First-principles data

1. hydroxylated (-111) face of monoclinic-phase ZrO$_2$ bearing 4.5 bridging OH groups per square nanometer, surface Zr atom (bonded to 6 O; 1.3 Å below the adsorbate-free surface's top heavy atom) beside the adsorbed product of the step O-H* + (O)2Zr(NMe2)2* → (O)3Zr(NMe2)* + HNMe2 (earlier: Zr(NMe2)4 binds at O-H and loses NMe2 as HNMe2, then the grafted group loses NMe2 as HNMe2 to another O-H), coverage 0.75 per nm²: HSE06 ΔSCF on r2SCAN+rVV10 geometries (remark: its lab check passed, but had no case like this; its calibration, in a metal, may not carry over; the product may have lower forms; less sure, as electrons probably drifted into a level that the hole pulls down; less sure for a transition metal in a compound) core-level Zr 3d5/2 binding energy (from the vacuum level of the adsorbate-free surface, calibrated to one measured line) 186.48 eV